{"compound": "trigonal NbW2CN2", "space_group": "#156", "system": "neutral C_N center (next to 3 Nb and 3 W), 24-atom simulation cell, with respect to the elemental phases", "method": "PBE", "E_f [eV]": 0.16}
{"compound": "orthorhombic B3Sb2As(100)", "space_group": "#44", "system": "5.4 Å thick", "method": "PBEsol", "work function Φ [eV]": 5.19}
{"compound": "MoSi2-type FeAl2(100)", "system": "5.9 Å thick", "method": "PBEsol", "remark": "doubtful", "calculated E_gap [eV]": 0.00}
{"compound": "trigonal In2Ga2SSe3", "space_group": "#156", "system": "at a (0001) biaxial strain of +1%, indices referred to the ordered structure's axes", "method": "PBE+D3(BJ)", "calculated maximum gap around the Fermi energy [eV]": 0.274, "calculated gap between the highest occupied and lowest unoccupied levels [eV]": 0.274}
{"compound": "InGaAl2O6", "space_group": "R3", "system": "Zn substituting for Al (site 2 of 2), 1 in 8", "method": "PBE+D3(BJ)", "remark": "doubtful: it includes the strain energy of another functional's geometry", "substitution energy [eV]": 5.90}
{"compound": "trigonal InGa2NAs2", "space_group": "#156", "system": "neutral O_i center, 24-atom simulation cell, with respect to the elemental phases", "method": "MACE-MPA-0 (machine-learned potential)", "E_f [eV]": -1.08}
{"compound": "tetragonal BaCa2NSb", "space_group": "#123", "method": "PET-OMat-S+D3(BJ) (machine-learned potential)", "B0 [GPa]": 52}
{"compound": "monoclinic W2MoS4Se2", "space_group": "#8", "method": "PBE+D3(BJ)", "formation energy per atom [eV/atom]": -0.84}
{"compound": "tetragonal SrCa(110)", "space_group": "#123", "system": "11.5 Å thick", "method": "PBE", "surface energy [J/m^2]": 0.39}
{"compound": "cubic RbCdF3 (rubidium cadmium fluoride)", "space_group": "#221", "method": "PBE", "mean high-frequency relative permittivity": 2.388, "isotropically averaged refractive index n(λ → ∞)": 1.545, "birefringence Δn (ne − no)": 0.000}
{"compound": "Zr2Al", "space_group": "I4/mcm", "system": "neutral N interstitial, 24-atom cell", "method": "PBEsol", "average DOS within approximately ±0.4 eV of the Fermi level [states/eV per atom]": 0.954}
{"compound": "monoclinic K2GeAs2", "space_group": "#15", "method": "PBE", "a [Å]": 9.732, "lattice parameter b [Å]": 13.51, "unit-cell parameter c [Å]": 6.665}